First-principles data

Compound & Space group & Theory & Remark & Result & experiment \\
\hline
Mn₃Co₃BeB₂ & P-6 & DFT (PBE) & - & volume 10 Å3/atom & - \\
Ag₂CuNbSe₄ & I-4 & vdW-DF-cx & - & E_f -0.2 eV atom⁻¹ & - \\
LiCaLaP₂ & Cmc2₁ & r2SCAN meta-GGA & - & density 3.51 g/cm^3; cohesive energy 4.25 eV atom⁻¹ & - \\
ferroelectric perovskite CdTiO₃ & Pna2₁ & HSE06 hybrid DFT & - & calculated VBM–CBM gap 4.0 eV & CdTiO3 (phase not stated): band gap 2.8 eV \\
Na₂Au & I4/mcm & r2SCAN meta-GGA & - & calculated VBM–CBM gap 0.0 eV & - \\
AgCuIn₂S₄ & I-4 & HSE06 hybrid DFT & - & E_f -0.6 eV atom⁻¹ & - \\
U2HfO6 & P21/m & r2SCAN meta-GGA & - & largest site-resolved magnetic moment 1.64 μB & - \\
KNi₅Ge₃ & Cmcm & r2SCAN meta-GGA & - & volume 15 Å3/atom & - \\
NiC₂N₄H₂ & Pnnm & r2SCAN+rVV10 & - & maximum spin polarization of the current over all directions 0.0 %; maximum altermagnetic spin splitting 0.00 eV; mean altermagnetic band splitting 0.000 eV; energy of the lowest non-altermagnetic order relative to the lowest altermagnetic order -6.2 meV per magnetic atom & - \\
LiLa(CN₂)₂ & P2₁/m & r2SCAN meta-GGA & without LO-TO splitting & maximum zone-center phonon frequency (no LO-TO splitting) 2076 1/cm & - \\
CaMg₂Ni₉ & R-3m & r2SCAN meta-GGA & - & largest site-resolved magnetic moment 0.55 μB; spontaneous magnetization 0.29 T; absolute DOS spin polarization at E_F 49 %; E(lowest non-FM order) − E(FM) 18 meV per magnetic atom & - \\
Mg₂VO₃ & P-3m1 & HSE06 hybrid DFT & - & volume 9 Å3/atom & - \\